formula; space group; method; Vickers hardness predicted by an empirical model [GPa]; speed of sound (longitudinal, polycrystalline) [km s⁻¹]; polycrystalline shear wave velocity [km s⁻¹]; Θ_D (elastic) [K]; experiment
α-tin; Fd-3m; GGA-PBEsol; 3.379; 3.569; 1.984; 201.8; "Debye temperature 210 K (gray, calorimetric, low-temperature limit); Sn (I41/amd): Knoop hardness 7.1 kgf/mm², or 0.0696 GPa (100 g load, mechanically polished); Sn (white, I41/amd): longitudinal speed of sound 3.3 km/s (298 K); Sn (β-Sn (white), I41/amd): transverse speed of sound 1650 m/s, or 1.65 km/s (293 K)"
indium arsenide (InAs); -; revTPSS; 3.757; 3.971; 2.127; 231.1; Knoop hardness 330 kgf/mm² (298 K), longitudinal speed of sound 4.2 km/s, transverse speed of sound 2.35 km/s, Debye temperature 262 K
zinc-blende GaAs; F-43m; optB88-vdW; 5.671; 4.675; 2.748; 313.7; microindentation hardness 7.5 GPa, longitudinal speed of sound 5.2 km/s (293 K), transverse speed of sound 3.35 km/s (300 K), Debye temperature 344 K (0 K)